First-principles data

Cd5MgS3Se3 (Pm, no. 6)
functional: GGA-PBEsol
lattice constant a: 7.256 Å
lattice constant b: 4.200 Å
lattice constant c: 10.27 Å